{"formula": "an isolated pair of neutral Li and Bi atoms", "case": "lowest electronic state found, classical scattering by the repulsive part of the potential, by centre-of-mass energy", "xc": "scalar-relativistic CCSD(T)", "remark": "not checked against measurements", "momentum-transfer cross section (at 100 eV) [Å²]": 2.49, "momentum-transfer cross section (at 300 eV) [Å²]": 1.34, "momentum-transfer cross section (at 1000 eV) [Å²]": 0.584, "momentum-transfer cross section (at 3000 eV) [Å²]": 0.244}
{"formula": "gaseous GaMe3(OH2)", "case": "name: aquatrimethylgallium", "xc": "PBE0-D3(BJ)//ωB97X-D3(BJ)", "remark": "not checked against measurements", "vertical ionization energy [eV]": 8.84, "adiabatic ionization energy [eV]": 7.79}
{"formula": "a-SiO2/a-InGaZnO4 stack", "case": "O atom (bonded to 2 Si at 1.59 to 1.61 Å with an angle of 134°; 5.6 Å into the amorphous SiO2 from the interface) in a stack", "xc": "r2SCAN ΔSCF on HSE06 geometries", "remark": "atoms' shifts narrowly missed their lab check; one small model of the interface; includes this model's interface dipole", "core-level O 1s binding-energy shift (relative to the mean line inside the amorphous InGaZnO4) [eV]": 1.51}
{"formula": "(110) surface of tungsten carrying 0.9 Cl per nm² on the terrace", "case": "etch step *WCl4 + *Cl → WCl5(g) (the W is an adatom, and takes Cl from the terrace), 1.13 nm² slab cell", "xc": "rev-vdW-DF2//r2SCAN+rVV10", "remark": "not checked against measurements; its electronic state is in doubt", "reaction energy (to the adsorbed product in its lowest form found) [eV]": 0.84}
{"formula": "polar orthorhombic (Pca21) Hf0.5Zr0.5O2 with Ce on 3.12% of the cation sites", "case": "cell and ions relaxed to zero stress, single Zr16Hf15CeO64 SQS cell, single-domain state, 1 along the long axis, 3 along P measured from the fluorite phase", "xc": "r2SCAN", "remark": "not checked against measurements", "piezoelectric constant e33 [C/m²]": -1.43, "piezoelectric constant e31 [C/m²]": -1.88, "piezoelectric constant e32 [C/m²]": -1.68, "piezoelectric constant e15 [C/m²]": -0.28, "piezoelectric constant e24 [C/m²]": 0.68}
{"formula": "reaction Al(CH3CH(CH2)CH3)(hfac)* → Al(CH3CH(CH2)CH3)* + hfac* on Al-terminated θ-CuAl2(001)", "case": "hfac: hexafluoroacetylacetonate", "xc": "harmonic transition-state theory on rev-vdW-DF2", "remark": "this method missed its lab check on barriers; the barrier may be too low, as DFT didn't follow the whole path", "log10 of the forward rate constant in s⁻¹ (200 °C)": 0.0, "log10 of the forward rate constant in s⁻¹ (300 °C)": 2.4, "log10 of the forward rate constant in s⁻¹ (400 °C)": 4.1}
{"formula": "gas-phase reaction GaMe2(OMe) → GaHMe2 + HCHO", "xc": "CCSD(T)//PBE0-D3(BJ)", "remark": "not checked against measurements", "reaction enthalpy at 298 K [kJ/mol]": 156.1}
{"formula": "Zn diffusion along the Σ5 (310)[001] symmetric tilt grain boundary in fcc Cu", "xc": "RPBE", "remark": "the same calculation in r2SCAN missed its lab check", "energy of the substitutional Zn above the most stable state of Zn there [eV]": 0.00, "energy of the pair of substitutional Zn and a vacancy on Cu sites above the most stable state of Zn there [eV]": 0.51, "energy of the Zn interstitial or interstitialcy above the most stable state of Zn there [eV]": 0.27}
{"formula": "hydroxylated monoclinic HfO2 (-111) facet with 2.3 terminal OH and 2.3 μ-OH groups per nm²", "case": "surface O atom (bonded to 3 Hf, and to Hf of the adsorbate; 1.2 Å below the adsorbate-free surface's top heavy atom) beside reacted HfCl4 (split into Cl3Hf (on Hf and O) and Cl (on Hf)), adsorbate coverage of 0.76 per nm²", "xc": "HSE06 ΔSCF on r2SCAN+rVV10 geometries", "remark": "its lab check passed, but had no case like this; other products may be lower", "core-level O 1s binding energy (from the vacuum level of the adsorbate-free surface, calibrated to one measured line) [eV]": 535.05, "core-level O 1s binding-energy shift (relative to the substrate's own line) [eV]": -0.15}
{"formula": "the reaction cyclo[CH(SiH3)CHCHCHCH]* → cyclo[CH(SiH2)CHCHCHCH]* + H* on Co/Si-terminated CoSi(100)", "xc": "RPBE//rev-vdW-DF2", "remark": "the barrier may be too low, as DFT didn't follow the whole path; it probably has a faster way to split", "activation barrier from the adsorbed reactant [eV]": 0.17, "energy of the transition state relative to the gas-phase reactant [eV]": -0.56}
{"formula": "polar orthorhombic (Pca21) HfO2 with Y on 12.5% of the cation sites and F on 6.25% of the anion sites", "case": "stress-free, one quasi-random Hf28Y4O60F4 cell, uniform polarization reversal with the polar and spacer layers swapping roles", "xc": "r2SCAN+rVV10", "remark": "this method missed its lab check; another path to the same state is lower; real films switch at far lower fields", "intrinsic coercive field from the path's steepest slope (forward) [MV/cm]": 20.5, "intrinsic coercive field from the path's steepest slope (backward) [MV/cm]": 9.5}
{"formula": "gas-phase ion-pair dissociation e⁻ + VO2Cl → VOCl⁺ + O⁻ + e⁻", "xc": "PBE0-D3(BJ)//ωB97X-D3(BJ)", "remark": "not checked against measurements", "thermochemical threshold energy at 0 K [eV]": 12.52}
{"formula": "zinc blende Ge0.5Si0.5", "sg": "F-43m", "case": "silver substitutional on silicon", "xc": "DD-RSH-CAM", "highest stable charge [e]": 1}
{"formula": "wurtzite AlN", "sg": "P63mc", "case": "Ga on Al's site next to O on N's site, charge -1, atom: Ga with 3 N at 2.04 to 2.06 Å, part of the defect", "xc": "r2SCAN", "Bader charge of Ga (ground state) [e]": 0.57}
{"formula": "B3-type AlN with B at 25% cation-site occupancy", "case": "no applied stress, one SQS realization with cell contents Al36B12N48", "xc": "HSE06 on r2SCAN+rVV10 geometries", "remark": "not checked against measurements", "energy relative to the wurtzite phase [meV per formula unit]": 48.5}
{"formula": "Si-Si bond cleavage by aqueous HF in the SiH2(OH)-Si(GeH3)3 cluster model of SiGe", "case": "plus 3 explicit H2O, etchant conc. 1 M, proceeding associatively", "xc": "LC-ωPBE-D3(BJ)/SMD//B3LYP-D4", "remark": "this method missed its lab check", "Gibbs energy of the product complex relative to the separated reactants (25 °C) [kJ/mol]": -74.3}
{"formula": "the gas-phase oxidative addition Mo(CO)5 + Si2H6 → Mo(SiH3)2(CO)5", "xc": "ωB97M-V//ωB97X-D3(BJ) (ωB97X-V for some structures)", "Eckart tunneling factor at the highest transition state (100 °C)": 1, "Eckart tunneling factor at the highest transition state (200 °C)": 1, "Eckart tunneling factor at the highest transition state (300 °C)": 1, "Eckart tunneling factor at the highest transition state (400 °C)": 1}
{"formula": "surface reaction COH(a) → CO(a) + H(a) on the Si termination of hexagonal MoSi2(10-11)", "xc": "r2SCAN+rVV10//rev-vdW-DF2", "remark": "not checked against measurements", "reaction energy (each species adsorbed separately) [eV]": -1.02}
{"formula": "Au segregant at the N-terminated Cu(111)/TiN(111) coincidence interface", "case": "one impurity atom per 0.66 nm², near-coincidence match of 4:3 surface cells, in-plane rotation 30°, misfit accommodated by straining TiN -2.4% and -2.4%", "xc": "r2SCAN", "remark": "not checked against measurements; an idealized interface, with no sites tried inside the TiN", "free-surface segregation energy from a substitutional site in bulk Cu (negative if bound) (solute on the TiN fracture surface) [eV]": 1.53}
{"formula": "aqueous [Co(C3H5O3)(H2O)5]⁺", "case": "octahedral, quartet, ligand bound by 1 carboxyl O, protonated at alcohol O; ligand, in any protonation state: L-lactate", "xc": "ωB97M-V/SMD//B3LYP-D4 with no outer waters", "intrinsic atomic orbital charge on Co [e]": 1.43, "intrinsic atomic orbital charge on the L-lactate ligand [e]": -0.77, "mean intrinsic atomic orbital charge per water ligand [e]": 0.07, "intrinsic atomic orbital charge on the most positive H [e]": 0.434, "spin population on Co": 2.80}
{"formula": "monoclinic ZrO2", "sg": "P2_1/c", "case": "carbon interstitial, charge -1, spin 1/2, about C1 symmetry, nucleus: Zr with 7 O at 2.05 to 2.34 Å and 1 C at 2.47 Å, 2.47 Å from the atom with the most spin", "xc": "HSE06", "remark": "this charge is never the stable one", "quadrupole coupling eQVzz/h of ⁹¹Zr [MHz]": -27.5, "field-gradient asymmetry η": 0.79, "net spin on the atom (in its Voronoi cell) [electrons]": 0.103, "net s spin on the atom (in its PAW sphere) [electrons]": 0.008, "net p spin on the atom (in its PAW sphere) [electrons]": 0.001, "net d spin on the atom (in its PAW sphere) [electrons]": 0.071}
{"formula": "gas-phase dissociative electron attachment e⁻ + n-C3F7OCF=CF2 → CF2OCFCF2⁻ + C2F5", "case": "parent molecule: perfluoro(propyl vinyl ether)", "xc": "ωB97M-V//ωB97X-D3(BJ)", "remark": "not checked against measurements", "thermochemical threshold energy at 0 K [eV]": 1.70}
{"formula": "zircon (ZrSiO4)", "case": "sodium interstitial", "xc": "r2SCAN with HSE06 band edges", "remark": "a lower state may be missing; such peaks were too low in GaN", "emission peak if radiative (hole capture at charge 0) [eV]": 5.05}
{"formula": "amorphous SiO2 with 4.1 OH per nm²", "case": "reaction [C2H3O2]* + Mo(PhEt)2 → [C2H3O2]Mo(PhEt)* + PhEt (Mo(PhEt)2 = bis(ethylbenzene)molybdenum) at a full inhibitor layer of acetic acid (bound by AcOH + OH* → C2H3O2* + H2O; 3.4 per nm²), 1.45 nm² cell", "xc": "optB88-vdW//r2SCAN+rVV10", "remark": "not checked against measurements; from a constrained structure, not a true saddle; one patch of a glass that a learned potential made; the slab has a lower form", "transition-state energy (relative to the separated reactants) [eV]": 0.96, "activation barrier (from the adsorbed state) [eV]": 1.93}